DFT results

* CH₂C(O)CHCCCH on Rh(100): rev-vdW-DF2 minimum adsorbate–surface C–Rh distance 2.01 angstrom, minimum adsorbate–surface O–Rh distance 2.02 angstrom, max. C-C bond length (adsorbate) 1.48 angstrom, d(C–O) in the adsorbate 1.32 angstrom